We ran r2SCAN+D3(BJ)-ATM on Sr2PdPtSb2 (Pc) and found that its ΔHf is -1.06 eV atom⁻¹. We ran DFT-PBEsol on Cu4 Hf1 Zn1 (F-43m) and found that its ΔHf is -0.17 eV atom⁻¹. We ran WC on Au8 Ba1 La2 Sr1 (Immm) (remark: doubtful: it includes the strain energy of another functional's geometry) and found that its ΔHf is -0.67 eV atom⁻¹. We ran vdW-DF-C09 on cinnabar (HgS) (P3221) and found that its ΔHf is -0.43 eV atom⁻¹. In experiments on HgS (P3221), the formation enthalpy is -58.2 kJ/mol (α (cinnabar), 298 K). When PtCuIn4 (I422) is calculated with DFT (LDA) (remark: doubtful: it includes the strain energy of another functional's geometry), the ΔHf is -0.23 eV atom⁻¹. We ran DFT-PBEsol on Al4 Ru3 Zn1 (Pmmm) and found that its ΔHf is -0.55 eV atom⁻¹. When Pd2Cd5Au (Cmmm) is calculated with TM, the ΔHf is -0.27 eV atom⁻¹. When Cd3 S2 Se4 Zn3 (P3m1) is calculated with r2SCAN+D3(BJ)-ATM, the ΔHf is -0.80 eV atom⁻¹. We ran DFT-HSE06 on Mg1 Ta2 Zr1 (P4mm) (remark: doubtful: it includes the strain energy of another functional's geometry) and found that its ΔHf is 0.20 eV atom⁻¹. We ran DFT (LDA) on CaTiF6 (calcium fluorotitanate) (Fm-3m) and found that its ΔHf is -3.83 eV atom⁻¹. When Rb3TaSe2Po2 (Fmm2) is calculated with PBEsol+SOC (remark: doubtful: it includes the strain energy of another functional's geometry), the ΔHf is -0.74 eV atom⁻¹. We ran MACE-MPA-0 (machine-learned potential) on InAlBSb3 (P3m1) and found that its ΔHf is 0.23 eV atom⁻¹. We ran DFT-PBEsol on Mg2LaAs2 (P-3m1) and found that its ΔHf is -0.94 eV atom⁻¹. When C2 Ge1 Sn1 Y6 (Fm-3m) is calculated with PET-OMat-S (machine-learned potential), the ΔHf is -0.65 eV atom⁻¹. We ran r2SCAN+D3(BJ) on Ca2 Ge1 N4 Si1 (I-4) and found that its ΔHf is -1.19 eV atom⁻¹. We ran DFT (LDA) on Al1 In1 Na2 S4 (I-4) and found that its ΔHf is -1.15 eV atom⁻¹.